First-principles data

Hf2Zr2O (P-3m1) by HSE06 => wavenumber of the lowest-lying optical phonon at the Brillouin zone centre (negative if imaginary) 67.33 cm^-1
PtPd3 (R-3m) by PBEsol => wavenumber of the lowest-lying optical phonon at the Brillouin zone centre (negative if imaginary) 60.47 cm^-1